DFT results

| formula | system | method | remark | result |
|---|---|---|---|---|
| In-Zn-O in the amorphous phase (In:Zn at. ratio 1:1) | Zn atom (bonded to 4 O; 3.42 Å from the defect) at interstitial H (charge -1; as H on metal; nearest metals Zn at 1.6 Å, In at 2.0 Å, Zn at 2.4 Å, Zn at 2.7 Å and Zn at 3.1 Å) | HSE06 on r²SCAN geometries | such values missed their lab check; a learned potential made the glass; usually not the lowest form at this charge; includes a lasting rearrangement of the glass; the sign means little, as η is near 1 | nuclear quadrupole coupling constant C_Q of ⁶⁷Zn -14.7 MHz |
| bare Rh(111) | C atom (in C4CrO4; bonded to O and Cr) of reacted Cr(CO)6 (split into C4CrO4 (on Rh) and 2 × CO (on Rh)), coverage 1.01 per nm² | PBEsol ΔSCF on r²SCAN+rVV10 geometries | not checked against measurements; other products may be lower | C 1s BE shift (adsorbate-free surface WF added, ref. C bound to O and Cr in Cr(CO)$_{6}$ gas) -2.93 eV |
| amorphous La2Si2O7 | reaction Si-O + CH3OH → Si-OCH3 + H-O of one molecule with one Si-O bond, at one 1.63 Å bond picked for a low transition state and for a low product, with the attacked Si bonded to 4 O, and the leaving O to 1 Si and 2 La at angles of 100° and 130° to the bond, with the molecule beside it, before it reacts | r²SCAN+rVV10 | a learned potential made the glass; other bonds change too | Bader charge on the attacked Si atom 3.20 e; QTAIM charge of the leaving O atom -1.55 e; Bader effective charge of the O atom originating from the molecule -1.24 e; net atomic charge of the transferred H from Bader analysis 0.65 e |
| bare Ir(111) | Cl atom (bonded to 3 Ir of the surface) of the adsorbed product of the step TiCl4 → TiCl3* + Cl*, coverage 0.98 per nm² | RPBE ΔSCF on r²SCAN+rVV10 geometries | its lab check passed, but had no case like this; the product may have lower forms | Cl 2p3/2 BE (vs. E$_{F}$, one-point calibration to experiment) 198.82 eV |
| pristine GaN(10$\bar{1}$0) | C atom (bonded to 2 H and C, and to N of the surface) of intact adsorbed C2H4, coverage 1.01 per nm² | HSE06 ΔSCF on r²SCAN+rVV10 geometries | not checked against measurements | ΔE$_{B}$(C 1s) relative to C coordinated by 2 H and one C in C$_{2}$H$_{4}$ gas -0.61 eV |
| In-Zn-O in the amorphous phase (In:Zn at. ratio 2:1) | In atom (bonded to 6 O; 3.53 Å from the defect) at an O vacancy holding one H (charge +1; as H on metal; the missing O was bonded to 3 In and 1 Zn; nearest metals Zn at 2.0 Å, In at 2.1 Å, In at 2.2 Å, In at 2.8 Å and In at 3.5 Å) | r²SCAN | not checked against measurements; a learned potential made the glass; without the cell's charged background, about 0.2 eV higher per unit of positive charge; with the core hole its sign may differ | initial-state ΔBE(In 1s) vs. the In mean in the defect-free film 0.17 eV; initial-state ΔBE(In 1s) vs. the same atom without the defect 0.00 eV |
| amorphous InGaZnO$_{4}$ with a low mass density of 5.53 g cm⁻³ | Zn atom (bonded to 5 O; 2.88 Å from the defect) at two interstitial H from a split H2 (charge 0; as one H on metal and a hydroxyl; the metals nearest to either H are Zn at 1.6 Å, Ga at 2.4 Å, Zn at 2.5 Å, Ga at 2.6 Å and Zn at 2.7 Å) | r²SCAN | such values missed their lab check; a learned potential made the glass; the sign means little, as η is near 1 | nuclear quadrupole coupling constant C_Q of ⁶⁷Zn 17.1 MHz; EFG asymmetry parameter η 0.99 |
| CH3CH2CH2CH adsorbed on Al-terminated Ni2Al3(10-11) | - | r²SCAN+rVV10//rev-vdW-DF2 | the same calculation in rev-vdW-DF2 missed its lab check | E$_{form}$ using CH$_{4}$ gas and H$_{2}$ gas as references 2.37 eV |
| Ti/1H-MoTe$_{2}$ monolayer with one upper-face Te monovacancy (one Ti atom, no substrate) | - | rev-vdW-DF2 on r²SCAN+rVV10 geometries | not checked against measurements; from below, a trap on the path costs more to leave; leaving the opening costs more | E$_{b}$(top→bottom) through the sheet, referenced to the landing site 3.98 eV; ΔE‡ for upward passage through the sheet, relative to the landing site on the lower face 0.37 eV |
| amorphous 2:1:1 indium-gallium-zinc oxide | O atom (neighbours Zn at 1.98 Å (which has 4 O), In at 2.11 Å (6 O), In at 2.18 Å (6 O), In at 2.19 Å (5 O); 2.28 Å from the defect) at an O vacancy (charge +2; the missing O was bonded to 3 In and 1 Zn; nearest metals In at 2.2 Å, In at 2.4 Å, In at 2.4 Å, Zn at 2.9 Å and Ga at 3.5 Å) | LAK on r²SCAN geometries | such values missed their lab check; a learned potential made the glass; includes a lasting rearrangement of the glass; the sign means little, as η is near 1 | C_Q(¹⁷O) 1.29 MHz; EFG asymmetry parameter η 0.98 |
| gas-phase dissociative ionization e⁻ + Ti(NH2)2(NMe2)2 → Ti(NH2)2(NMe2) + NMe2⁺ (rearranged) + 2 e⁻ | - | ωB97M-V//ωB97X-D3(BJ) | not checked against measurements | thermochemical threshold E$_{th}$(0 K) 8.85 eV |
| a shorted capacitor of polar (Pca21) HfO2 (001) between Zr-ended ZrN(111) electrodes | 8 cation planes thick, rock-salt ZrN strained to fit the film, abrupt single-domain model, polarization counted from cubic fluorite | RPBE on r²SCAN+rVV10 geometries | not checked against measurements; the electrode is strained by up to 6.9% | electric field in the film perpendicular to the interfaces (positive in the polarisation direction) -2.4 MV/cm |
| surface step TaBr_ads → Ta_ads + Br_ads on TaSi$_{2}$(10$\bar{1}$2) (Si-terminated) with 3.9 Cl per nm² preadsorbed | 1.53 nm² cell | RPBE//rev-vdW-DF2 | an adsorbed state may be short-lived; only an estimate, as no saddle converged | reverse activation energy relative to the separately adsorbed products 0.69 eV |
| surface-hydroxylated m-HfO$_{2}$(001) (7.6 OH_br/nm²) | F atom (bonded to Xe) of intact adsorbed XeF2, coverage 0.95 per nm² | PBEsol ΔSCF on r²SCAN+rVV10 geometries | its lab check passed, but had no case like this; at best metastable, as a reacted form is lower; less sure, as electrons probably drifted into a level that the hole pulls down | E$_{B}$(F 1s) (adsorbate-free surface E$_{vac}$ = 0, calibrated to one experimental line) 690.19 eV |
| Ge(001)-(2×1), bare except at the reaction site | reaction SiHCl2* → SiHCl* + Cl* (decomposition of an adsorbed fragment; the group's Cl moves to a surface Ge atom that is three or more bonds from its site, and its Si atom bonds to a surface Ge atom that is two bonds from its site) at the two atoms of one dimer (Ge-SiHCl2 and Ge-H), 2.56 nm² cell | r²SCAN+rVV10 | a state with two lone dangling bonds may have a lower, spin-polarized form; the reference surface relaxed to a lower form | Cl-Ge internuclear distance across the new bond in the optimized product structure 2.20 Å; Si-Ge internuclear distance across the new bond in the optimized product structure 2.45 Å |
| beta-Ga2O3 | Tc on Ga's site, charge +3, spin 1/2, on the Ga site with 4 O at a mean 1.84 Å, about Cs symmetry, nucleus: Ga with 6 O at 1.87 to 2.18 Å, 3.35 Å from the atom with the most spin | PBEsol on HSE06 geometries | the isotropic part lacks core polarization | isotropic hf interaction constant a of ⁶⁹Ga 15.7 MHz; axial hyperfine coupling constant b of ⁶⁹Ga (with A∥ = a + 2b) 1.53 MHz |